r²SCAN-D4//ωB97X-D3(BJ) gives the gas-phase dissociative electron attachment e⁻ + nPrCOOH → CH3CH2CH2CO + OH⁻ (parent molecule: butyric acid) (remark: not checked against measurements) a thermochemical threshold energy at 0 K of 2.91 eV.
r²SCAN+rVV10 on rev-vdW-DF2 geometries gives an ordered monolayer of the carboxylic acid C13H23F3O2 (R-COOH → RCOO* + ½ H2, R = 12,12,12-trifluorododecyl) on bare Mo(110) (3.58 molecules per nm², 1 per cell) (remark: not checked against measurements; a carboxylate has bent over, and binds through its carbon too) a reaction energy per molecule (from the uncoated surface and the gas, negative if favourable) of -3.59 eV.
HSE06 on r²SCAN geometries predicts that a Zn atom (bonded to 4 O at 1.85 to 2.13 Å) in a-In–Ga–Zn–O with cation ratio In:Ga:Zn = 1:3:6 (defect-free, melt-quenched sample 3) (remark: such values missed their lab check; a learned potential made the glass; the sign means little, as η is near 1) has a quadrupole coupling C_Q of ⁶⁷Zn of -31.3 MHz.
r²SCAN on PBEsol geometries predicts that randomly located oxygen interstitial defects (O_i) in Cu-Al compound CuAl2 [I4/mcm] (N_defects/N_sites = 11.9/100) (remark: a cell changed shape, which a film might not allow) has a rough share of the projected density of states at the Fermi level (on Cu) of 56 %, a rough share of the projected density of states at the Fermi level (on Al) of 38 % and a rough share of the projected density of states at the Fermi level (on O) of 6 %.
ωB97M-V//ωB97X-D3(BJ) predicts that bond cleavage in gaseous ZrOCl2⁻ yielding ZrOCl⁻ and a neutral Cl atom (remark: not checked against measurements; spin-contaminated) has a dissociation energy at 0 K of 5.58 eV.
ωB97M-V//ωB97X-D3(BJ) predicts that non-resonant production of the fragment ion pair Zn⁺ + NCO⁻ by electron impact on gaseous Zn(NCO) (remark: not checked against measurements) has a thermochemical threshold energy at 0 K of 7.83 eV.
r²SCAN with spin–orbit coupling + Boltzmann transport with a constant relaxation time gives the Re-Al compound ReAl12 [Im-3] (at the r2SCAN equilibrium geometry) (remark: the same calculation in r2SCAN missed its lab check on Hall coefficients for a constant mean free path) an ordinary weak-field Hall coefficient at 295 K (negative if electron-like) of 8.53 ×10⁻¹⁰ m³/C.
LAK on r²SCAN geometries predicts that an O atom (bonded to 1 Ga and 3 Zn at 1.87 to 2.09 Å) in amorphous In-Ga-Zn oxide (In:Ga:Zn = 1:1:4) (defect-free, quenched sample 3) (remark: such values missed their lab check; a learned potential made the glass) has a quadrupole coupling C_Q of ¹⁷O of 1.83 MHz.
LAK on r²SCAN geometries predicts that an In atom (neighbours O at 2.10, 2.10, 2.12, 2.13, 2.37 and 2.52 Å; nearest metal In at 3.05 Å; 4.2 Å from the defect) at an O vacancy (charge +1; the missing O was bonded to 2 In and 2 Zn; nearest metals In at 1.8 Å, Zn at 2.0 Å, In at 2.6 Å, Zn at 3.0 Å and Zn at 3.0 Å) in amorphous In-Zn oxide (In:Zn = 1:2) (remark: a learned potential made the glass; this form is never the stable one in HSE06) has a net s spin on the atom (in its PAW sphere) of 0.000 electrons, a net p spin on the atom (in its PAW sphere) of 0.000 electrons and a net d spin on the atom (in its PAW sphere) of 0.001 electrons.
PBEsol predicts that an isolated Rh adatom on Rh(111) with in-surface Pb at a concentration of 1/4 ML (remark: the added element's arrangement is assumed) has a distance to the nearest Rh atom (at its lowest site) of 2.51 Å, a height above the clean surface's outermost atom (at its lowest site) of 1.23 Å, a Bader charge (at its lowest site) of -0.14 e and a magnitude of its Hirshfeld spin moment (at its lowest site) of 0.00 μB.
r²SCAN with half a core hole gives an O atom (neighbours Zn at 1.90 Å (which has 4 O), In at 2.04 Å (6 O), Zn at 2.12 Å (4 O), In at 2.24 Å (6 O)) in amorphous In-Ga-Zn oxide (In:Ga:Zn = 5:1:6) (defect-free, quenched sample 4, 1 eV broadening, energy scale calibrated to ZnO's measured peak) (remark: not checked against measurements; a learned potential made the glass) a peak cross-section of the O K-edge absorption (1st of 2 peaks) of 1.08 Mb and a peak cross-section of the O K-edge absorption (2nd of 2 peaks) of 0.91 Mb.
r²SCAN+rVV10//rev-vdW-DF2 predicts that hydrogen transfer from adsorbed CH3CCH to the N-terminated ε-TaN(10-11) surface to form adsorbed CH2CCH (remark: the same calculation in rev-vdW-DF2 missed its lab check) has an activation barrier from the adsorbed reactant of 0.48 eV and an energy of the transition state relative to the gas-phase reactant of -3.40 eV.
PBEsol predicts that NaCl-type Al0.67Sc0.33N with O substituting 6.25% of the anions, charge-balanced by vacancies on 2.08% of the cation sites (σ = 0, single SQS configuration, Al31Sc16N45O3) (remark: the same calculation in r2SCAN+rVV10 missed its lab check) has an energy relative to the wurtzite phase of 22.0 meV per formula unit.
a collision-limit estimate on PBE0-D3(BJ) with Lindemann falloff gives the gas-phase reaction Rh(Me-amd)(CO)2 → Rh(CO)2 + Me-amd (Me-amd: N,N'-dimethylacetamidinate) (remark: not checked against measurements) a log10 of an upper bound on the rate constant in s⁻¹ (300 °C, in 100 Pa of N2) of -12.8.
PBEsol on HSE06 geometries gives a substitutional yttrium atom in diamond cubic Si (charge 0, spin 1/2, about C1 symmetry, nucleus: Si with 4 Si at 2.35 to 2.36 Å, 5.32 Å from the atom with the most spin) (remark: sensitive to the k-mesh) a net spin on the atom (in its Voronoi cell) of 0.016 electrons.
r²SCAN+rVV10 with HSE06 band edges gives cobalt incorporated on the germanium sublattice in alpha-GeTe [R3m] (remark: this method missed its lab check) a highest stable charge of 0.00 e.
ωB97M-V//ωB97X-D3(BJ) gives gaseous Sc(OMe)2⁻ (anion of: dimethoxoscandium) a ground-state spin multiplicity of 1.
r²SCAN predicts that a (100)-oriented CsCl-type NiAl surface ending in a layer of Al and carrying one F adatom per simulation cell (lateral cell area of 131 Å²) (remark: not checked against measurements) has a fraction of reflected electrons that keep their in-plane wavevector of 0.95 and a fraction of electrons reflected into another band of 0.01.
HISS gives interstitial O in amorphous In-Ga-O with an In/Ga atomic ratio of 2/1 (at a site where it rests at charge 0 as a peroxide ion, with O bonded to In at 2.14 Å, In at 2.15 Å, and O bonded to In at 2.27 Å, In at 2.28 Å, In at 2.63 Å, Fermi level at the conduction band minimum, against ½O2) (remark: a learned potential made the glass; not checked against measurements, and a related check on crystals missed; one site in one model) a formation energy (charge -2) of -1.46 eV.
r²SCAN predicts that an O atom (bonded to 2 In, 1 Ga and 1 Zn; 2.81 Å from the defect) at interstitial H (charge -1; as H on metal; nearest metals In at 1.9 Å, In at 2.0 Å, Ga at 2.7 Å, Ga at 2.8 Å and Zn at 3.0 Å) in a-InGaZnO4 cooled at a rate of 3 × 10¹² K/s (remark: not checked against measurements; a learned potential made the glass; usually not the lowest form at this charge; without the cell's charged background, about 0.2 eV higher per unit of positive charge; with the core hole its sign may differ) has an initial-state O 1s binding-energy shift (relative to its element's mean in the defect-free film) of 0.03 eV and an initial-state O 1s binding-energy shift (relative to the same atom without the defect) of -0.02 eV.
PBEsol gives Al self-diffusion along the Σ9 (114)[1-10] symmetric tilt grain boundary in fcc Al (remark: the same calculation in r2SCAN missed its lab check) a formation energy of the Al vacancy of 0.61 eV and a formation energy of the Al self-interstitial of 0.55 eV.
rev-vdW-DF2//r²SCAN+rVV10 gives the etch reaction GaF3(s) + H(Me2amd)(g) → GaF2(Me2amd)(g) + HF(g) (Me2amd = N,N'-dimethylacetamidinate) of bulk GaF3 [R-3c] (remark: only r2SCAN+rVV10 has a lab check's verdict) an overall reaction energy per atom removed of 1.54 eV.
LDA gives a bilayer of GaSe-type In2SSe (Se-In-In-S from the bottom) on InSe sliding from AbbA BaaB to AbbA CbbC stacking (stacking written from the bottom layer up, anion sites capitalized, lattice mismatch fully accommodated by strain) (remark: not checked against measurements; the LDA lacks long-range dispersion) an interlayer binding energy (in AbbA CbbC stacking) of 10.21 meV/Å².
scalar-relativistic PBE0 predicts that an isolated pair of neutral H and Ta atoms (lowest electronic state found, relative to the separate atoms) (remark: not checked against measurements; lacks spin-orbit coupling, which matters here) has an interaction energy (0.45 Å apart) of 173.7 eV, an interaction energy (0.5 Å apart) of 128.2 eV, an interaction energy (0.6 Å apart) of 72.09 eV, an interaction energy (0.7 Å apart) of 41.93 eV, an interaction energy (0.8 Å apart) of 24.85 eV and an interaction energy (0.9 Å apart) of 14.65 eV.
r²SCAN on r²SCAN+rVV10 geometries gives Zr substituting for Al at the 180° domain wall on (11-20) in wurtzite AlN (armchair inversion domain boundary, defect charge state +1, one defect per 107 Å² of wall area, wall kept planar as it moves) (remark: not checked against measurements) a barrier for the same area of wall without the defect of 2.048 eV.
r²SCAN-D4/SMD//B3LYP-D4 with no outer waters gives the aqueous conversion of [In(C2H8N2)(H2O)4]³⁺ (octahedral, singlet, ligand bound by 2 amine N) to [In(C2H9N2)(OH)(H2O)4]³⁺ (octahedral, singlet, ligand bound by 1 amine N, protonated at amine N) (balanced by liquid water; ligand, in any protonation state: ethylenediamine) (remark: not checked against measurements) a standard Gibbs energy change at 25 °C of 7.3 kJ/mol.
r²SCAN+rVV10 predicts that HfO2 (Pbcn, SG 60) with aluminum at 6.25% of cation sites, charge neutrality being kept by oxygen vacancies at 1.56% of oxygen sites (coherent with the (001) plane of the polar phase at -1% biaxial strain, in its own most stable orientation, one SQS supercell (Hf30Al2O63)) (remark: not checked against measurements) has a shortest edge of the pseudocubic cell of 4.948 Å, a middle edge of the pseudocubic cell of 5.171 Å and a longest edge of the pseudocubic cell of 5.601 Å.
CCSD(T)//PBE0-D3(BJ) predicts that the gas-phase reaction IrCl(CO)2 → IrCl(CO) + CO (remark: not checked against measurements; spin-orbit coupling is treated only roughly) has a bond dissociation enthalpy at 298 K of 258.1 kJ/mol.
harmonic transition-state theory on rev-vdW-DF2 predicts that the reaction Ru(C2H5)Cp(CO)2* → RuCp(CO)2* + C2H5* on Ru(10-15) (remark: this method missed its lab check on barriers) has a log10 of the forward rate constant in s⁻¹ (200 °C) of 2.0, a log10 of the forward rate constant in s⁻¹ (300 °C) of 4.1, a log10 of the forward rate constant in s⁻¹ (400 °C) of 5.5, a log10 of the backward rate constant in s⁻¹ (300 °C, per site at unit coverages) of -14.0 and a log10 of the reaction probability per collision from the gas (300 °C) of 0.0.
PBEsol gives Pt migration by the interstitial mechanism in wurtzite GaN [P63mc] (path: the lowest for long-range travel within one plane, charge 0) (remark: not checked against measurements) a lowest principal value of the saddle's elastic dipole less the ground state's orientation average (positive if it expands the crystal) of -5.0 eV, a middle principal value of the saddle's elastic dipole less the ground state's orientation average (positive if it expands the crystal) of -0.6 eV and a highest principal value of the saddle's elastic dipole less the ground state's orientation average (positive if it expands the crystal) of 8.9 eV.
HSE06-D3//r²SCAN+rVV10 predicts that MoOCl4 precursor or gas species adsorbed on hydroxylated anatase TiO2(001), terminal OH site density 4.7/nm² (associative (non-dissociative) adsorption at 0.78 nm⁻²) (remark: not checked against measurements; the real surface's reconstruction is left out) has an adsorption energy (negative if bound) of -1.31 eV.
PBEsol predicts that a 4-atom W cluster on bare tetragonal W2N(001), of the β-Mo2N type (remark: the surface is metastable, as it has a lower form; the same calculation in r2SCAN+rVV10 missed its lab check; reactions weren't searched for, so a lower one may exist) has an energy of a form that breaks surface bonds, relative to the lowest intact form of -3.55 eV.